Simulation summary

We ran r2SCAN on PtSbTe in No. 198 and found that its modulus of rigidity is 44 GPa and its Young's modulus of elasticity is 114 GPa. When KBaGdWO6 in F-43m is calculated with r2SCAN, the modulus of rigidity is 76 GPa and the Young's modulus of elasticity is 194 GPa. We ran r2SCAN+rVV10 on anti-K2NiF4-type Sr4Sb2O and found that its modulus of rigidity is 32 GPa and its Young's modulus of elasticity is 78 GPa. When NiRhTeO6 in No. 102 is calculated with r2SCAN, the modulus of rigidity is 100 GPa and the Young's modulus of elasticity is 260 GPa. When ordered ScMg0.5Zn1.5 in No. 123 is calculated with r2SCAN, the modulus of rigidity is 43 GPa and the Young's modulus of elasticity is 108 GPa. When ordered GaSb0.75P0.25 in No. 215 is calculated with r2SCAN+rVV10, the modulus of rigidity is 39 GPa and the Young's modulus of elasticity is 96 GPa. When zircon-type yttrium arsenate is calculated with r2SCAN+rVV10, the modulus of rigidity is 60 GPa and the Young's modulus of elasticity is 159 GPa. When Rh7Pd6 in No. 166 is calculated with r2SCAN, the modulus of rigidity is 32 GPa and the Young's modulus of elasticity is 91 GPa. We ran r2SCAN on TaNb2C3 in No. 12 and found that its modulus of rigidity is 220 GPa and its Young's modulus of elasticity is 537 GPa. When CoRu3 in P63/mmc is calculated with LDA, the modulus of rigidity is 182 GPa and the Young's modulus of elasticity is 466 GPa. When Bi12TiO20 in No. 197 is calculated with r2SCAN, the modulus of rigidity is 32 GPa and the Young's modulus of elasticity is 81 GPa. We ran r2SCAN on RbTbS2 in R-3m and found that its modulus of rigidity is 29 GPa and its Young's modulus of elasticity is 72 GPa. When Mn4H7 in No. 215 is calculated with r2SCAN+rVV10, the modulus of rigidity is 50 GPa and the Young's modulus of elasticity is 134 GPa. When CsUNbO6 in No. 14 is calculated with r2SCAN, the modulus of rigidity is 17 GPa and the Young's modulus of elasticity is 44 GPa. We ran r2SCAN on HfNb2Mo in No. 225 and found that its modulus of rigidity is 36 GPa and its Young's modulus of elasticity is 102 GPa. We ran r2SCAN+U on Na2Mn(SO4)2 in C2/c and found that its modulus of rigidity is 27 GPa and its Young's modulus of elasticity is 68 GPa.